MoReS4 (space group Pmma, orthorhombic), 2D form, 1 monolayer
functional: SevenNet-l3i5 (machine-learned potential)
remark: doubtful: it includes the strain energy of another functional's geometry
energy of formation: -0.66 eV/atom

BaAlGe (space group P-6m2, hexagonal), Ga_Al defect, biaxially strained by +2.25% in the ordered crystal's own (0001) plane, 1 out of 8
functional: WC
remark: doubtful: it includes the strain energy of another functional's geometry
substitution energy: -0.18 eV

SrCd2Sb2 (space group P-3m1, trigonal)
functional: PET-MAD-S 1.6 (machine-learned potential)
energy of formation: -0.65 eV/atom

Li2Sb2SeS3 (space group P1, triclinic)
functional: PET-OMat-S (machine-learned potential)
remark: doubtful: the cell and its end members may not have kept one structure
energy of mixing from LiSbS2 and LiSbSe2 in the C2/c structure: 1.076 meV/atom